DFT results

According to r²SCAN, tetragonal CsGaF4 (space group P4/mmm) has a me* in the ab plane of 0.50 m0 and a c-axis electron effective mass of 0.61 m0.